Simulation summary

Within r2SCAN+rVV10, monoclinic CsTl2BS3 (space group P2_1/m, #11) is found to have a hull distance of 0.0 meV per atom, an energy of cohesion of 3.79 eV per atom, a crystallographic density D_x of 5.59 g/cm³ and a heat of formation with spin-orbit effects included of -0.751 eV per atom.

Within r2SCAN, tetragonal Dy2ReO5 (space group I4/m, #87) (remark: 4f levels left out) is found to have a hull distance of 10 meV per atom, a crystallographic density D_x of 9.43 g/cm³ and a heat of formation with spin-orbit effects included of -3.085 eV per atom.